formula  space group  functional  bulk modulus [GPa]
Y6Ag5Ga  Cmmm  r2SCAN  72
LaNbPt2Sn2  Pmn21, orthorhombic  r2SCAN  113
AuSn3P2  I4/mmm  r2SCAN  81
MgAuSb  F-43m, cubic  r2SCAN  79
Ir4SiP  P4/mmm, tetragonal  r2SCAN  289
ScZrAl4  F-43m, cubic  r2SCAN  109
Cr2Ti5O13  P-1, triclinic  r2SCAN+U  206
TeSO4  Cc, monoclinic  r2SCAN  25
D019 WCo3  -  r2SCAN  254
ZnCrSiO5  P-1  r2SCAN+U  138
Sn2(SO4)3  P-1, triclinic  r2SCAN  32
Ca3Ga2Ge2  C2/m, monoclinic  r2SCAN  50
CrPd6Bi  P4/mmm, tetragonal  r2SCAN  154
SrNi4As3  P4/mmm, tetragonal  r2SCAN  94
Y2Pd4GaSi3  P-4m2  r2SCAN  138
NiRh5Pt4  P4/mmm, tetragonal  r2SCAN  256
Na3NiCo3O8  R-3m  r2SCAN+U  137
Sr3NbN3  P63/m, hexagonal  r2SCAN  61
SrMgAg  Pnma  r2SCAN  35
La2PdAl6Si4  R-3m  r2SCAN  85
FeCo2  Cmcm, orthorhombic  r2SCAN  200
PdAgAu6  P4/mmm, tetragonal  r2SCAN  151
Y3CuGeS7  P63, hexagonal  r2SCAN  66
NaCu4(AsO4)3  C2/c, monoclinic  r2SCAN  84